{"formula": "intermetallic Ti2CuAl", "sg": "Cmmm, #65", "xc": "revTPSS", "electronic DOS in a window of about ±0.4 eV centered on the Fermi energy [states/eV per atom]": 0.952}